Calculated properties

r2SCAN meta-GGA run on amorphous In-Ga-Zn oxide (In:Ga:Zn = 1:1:4), Zn atom (bonded to 4 O; 3.31 Å from the defect) at an O vacancy with one H 3.4 Å away (charge -1; as H on metal; the missing O was bonded to 1 Ga and 2 Zn; the metals nearest to the vacant site are Zn at 1.6 Å, Zn at 1.7 Å, Zn at 2.1 Å, Zn at 2.2 Å and Zn at 3.3 Å) (remark: such values missed their lab check; a learned potential made the glass; it may ionize in a larger cell; metals trap two of the electrons, and in HSE06 such forms are almost never as stable as charge +1; includes a lasting rearrangement of the glass) finished: electric quadrupole interaction constant C_Q(⁶⁷Zn) = 20.9 MHz, ηQ = 0.65
HSE06 on r2SCAN geometries run on amorphous In-Zn oxide (In:Zn = 5:1), Zn atom (bonded to 5 O; to 4 O without the defect; 2.50 Å from the defect) at interstitial H (charge +1; as a hydroxyl; nearest metals Zn at 2.5 Å, In at 2.6 Å, In at 2.6 Å, In at 3.0 Å and Zn at 3.2 Å) (remark: such values missed their lab check; a learned potential made the glass) finished: electric quadrupole interaction constant C_Q(⁶⁷Zn) = 16.2 MHz
HSE06 on r2SCAN geometries run on amorphous Ga-Zn-O with Ga:Zn = 1:2, Zn atom (bonded to 4 O; 2.46 Å from the defect) at interstitial H (charge +1; as a hydroxyl; nearest metals Zn at 2.3 Å, Zn at 2.5 Å, Ga at 2.6 Å, Zn at 2.8 Å and Zn at 2.9 Å) (remark: such values missed their lab check; a learned potential made the glass) finished: electric quadrupole interaction constant C_Q(⁶⁷Zn) = 26.8 MHz
LAK on r2SCAN geometries run on amorphous In-Zn-O with In:Zn = 1:2, Zn atom (bonded to 4 O; 3.96 Å from the defect) at an O vacancy (charge 0; the missing O was bonded to 2 In and 1 Zn; nearest metals Zn at 1.6 Å, In at 1.7 Å, In at 1.8 Å, In at 3.3 Å and Zn at 3.6 Å) (remark: such values missed their lab check; a learned potential made the glass) finished: electric quadrupole interaction constant C_Q(⁶⁷Zn) = 33.9 MHz
LAK on r2SCAN geometries run on amorphous Ga-Zn-O with Ga:Zn = 1:5, Zn atom (bonded to 4 O; 3.77 Å from the defect) at interstitial H (charge +1; as a hydroxyl; nearest metals Zn at 2.5 Å, Ga at 2.5 Å, Zn at 2.5 Å, Zn at 2.6 Å and Zn at 2.7 Å) (remark: such values missed their lab check; a learned potential made the glass) finished: electric quadrupole interaction constant C_Q(⁶⁷Zn) = -16.3 MHz
HSE06 on r2SCAN geometries run on amorphous In-Zn-O with In:Zn = 1:5, Zn atom (bonded to 4 O and 1 H; to 4 O without the defect; 2.22 Å from the defect) at interstitial H (charge -1; as H on metal; nearest metals Zn at 1.7 Å, Zn at 1.8 Å, Zn at 2.2 Å, Zn at 2.7 Å and Zn at 2.7 Å) (remark: such values missed their lab check; a learned potential made the glass; usually not the lowest form at this charge; the sign means little, as η is near 1) finished: electric quadrupole interaction constant C_Q(⁶⁷Zn) = 14.8 MHz
HSE06 on r2SCAN geometries run on amorphous Ga-Zn-O with Ga:Zn = 1:1, Zn atom (bonded to 4 O; 2.37 Å from the defect) at interstitial H (charge +1; as a hydroxyl; nearest metals Zn at 2.4 Å, Zn at 2.4 Å, Zn at 2.4 Å, Zn at 2.7 Å and Ga at 2.7 Å) (remark: such values missed their lab check; a learned potential made the glass) finished: electric quadrupole interaction constant C_Q(⁶⁷Zn) = -29.9 MHz
r2SCAN meta-GGA run on amorphous In-Ga-Zn oxide (In:Ga:Zn = 2:1:3), Zn atom (bonded to 4 O and 1 H; to 4 O without the defect; 1.78 Å from the defect) at interstitial H (charge -1; as H on metal; nearest metals Zn at 1.7 Å, Zn at 1.8 Å, Zn at 1.9 Å, Ga at 3.5 Å and In at 3.5 Å) (remark: such values missed their lab check; a learned potential made the glass; usually not the lowest form at this charge; includes a lasting rearrangement of the glass) finished: electric quadrupole interaction constant C_Q(⁶⁷Zn) = -14.6 MHz, ηQ = 0.15
LAK on r2SCAN geometries run on amorphous In-Zn-O with In:Zn = 1:3, Zn atom (bonded to 4 O; 3.91 Å from the defect) at an O vacancy holding one H (charge -1; as H on metal; the missing O was bonded to 1 In and 3 Zn; nearest metals In at 1.7 Å, Zn at 1.9 Å, Zn at 2.0 Å, Zn at 2.2 Å and Zn at 3.1 Å) (remark: such values missed their lab check; a learned potential made the glass; it may ionize in a larger cell; metals trap two of the electrons, and in HSE06 such forms are almost never as stable as charge +1) finished: electric quadrupole interaction constant C_Q(⁶⁷Zn) = 13.1 MHz
LAK on r2SCAN geometries run on amorphous In-Zn-O with In:Zn = 2:1, Zn atom (neighbours O at 1.94, 1.95 and 2.01 Å; H at 1.66 Å; nearest metal In at 2.94 Å; 1.66 Å from the defect) at an O vacancy with one H 4.4 Å away (charge -1; as H on metal; the missing O was bonded to 2 In and 2 Zn; the metals nearest to the vacant site are In at 1.8 Å, In at 2.0 Å, Zn at 2.2 Å, Zn at 3.2 Å and In at 3.5 Å) (remark: such values missed their lab check; a learned potential made the glass; the structure isn't a minimum in HSE06; it may ionize in a larger cell; metals trap two of the electrons, and in HSE06 such forms are almost never as stable as charge +1) finished: electric quadrupole interaction constant C_Q(⁶⁷Zn) = 16.8 MHz, ηQ = 0.35
r2SCAN meta-GGA run on amorphous In-Ga-Zn-O (In:Ga:Zn = 1:3:6), Zn atom (bonded to 4 O; 2.81 Å from the defect) at an O vacancy holding one H (charge +1; as H on metal; the missing O was bonded to 4 Zn; nearest metals Zn at 1.8 Å, Zn at 2.1 Å, Zn at 2.7 Å, Zn at 2.8 Å and Ga at 3.5 Å) (remark: such values missed their lab check; a learned potential made the glass) finished: electric quadrupole interaction constant C_Q(⁶⁷Zn) = 39.1 MHz, ηQ = 0.22
HSE06 on r2SCAN geometries run on amorphous In-Ga-Zn-O (In:Ga:Zn = 1:4:1), Zn atom (bonded to 5 O; 2.60 Å from the defect) at an O vacancy holding one H (charge +1; as H on metal; the missing O was bonded to 3 Ga and 1 Zn; nearest metals Ga at 1.8 Å, Ga at 2.0 Å, Ga at 2.4 Å, Zn at 2.6 Å and Ga at 3.6 Å) (remark: such values missed their lab check; a learned potential made the glass) finished: electric quadrupole interaction constant C_Q(⁶⁷Zn) = -32.0 MHz
LAK on r2SCAN geometries run on amorphous In-Zn-O with In:Zn = 1:1, Zn atom (bonded to 4 O; 2.66 Å from the defect) at an O vacancy holding one H (charge +1; as H on metal; the missing O was bonded to 3 In; nearest metals In at 1.9 Å, In at 2.3 Å, In at 2.6 Å, Zn at 3.3 Å and Zn at 3.3 Å) (remark: such values missed their lab check; a learned potential made the glass; includes a lasting rearrangement of the glass) finished: electric quadrupole interaction constant C_Q(⁶⁷Zn) = 22.3 MHz
LAK on r2SCAN geometries run on amorphous Ga-Zn-O with Ga:Zn = 2:1, Zn atom (bonded to 4 O; 2.52 Å from the defect) at interstitial H (charge -1; as a hydroxyl; nearest metals Ga at 2.3 Å, Zn at 2.5 Å, Ga at 2.7 Å, Zn at 2.8 Å and Ga at 2.9 Å) (remark: such values missed their lab check; a learned potential made the glass; metals trap two of the electrons; the sign means little, as η is near 1) finished: electric quadrupole interaction constant C_Q(⁶⁷Zn) = -22.6 MHz
HSE06 on r2SCAN geometries run on amorphous In-Ga-Zn oxide (In:Ga:Zn = 1:2:1), Zn atom (bonded to 4 O; 3.91 Å from the defect) at an O vacancy holding one H (charge +1; as H on metal; the missing O was bonded to 2 In and 1 Ga; nearest metals Ga at 1.9 Å, In at 2.3 Å, In at 2.3 Å, Zn at 3.0 Å and In at 3.7 Å) (remark: such values missed their lab check; a learned potential made the glass) finished: electric quadrupole interaction constant C_Q(⁶⁷Zn) = -14.9 MHz
LAK on r2SCAN geometries run on amorphous In-Ga-Zn-O (In:Ga:Zn = 3:1:1), Zn atom (bonded to 4 O; 3.97 Å from the defect) at interstitial H (charge -1; as H on metal; nearest metals In at 1.7 Å, Ga at 2.4 Å, Ga at 2.9 Å, In at 2.9 Å and In at 3.2 Å) (remark: such values missed their lab check; a learned potential made the glass; usually not the lowest form at this charge; the sign means little, as η is near 1) finished: electric quadrupole interaction constant C_Q(⁶⁷Zn) = 15.4 MHz